| Formula | Space group | Functional | Principal component of the electric field gradient at the platinum site [×10²¹ V/m²] | Pt quadrupolar asymmetry parameter η_Q |
|---|---|---|---|---|
| rhombohedral Pt3Sc4 | R-3, #148 | DFT (r2SCAN) | -12.1 | 0.62 |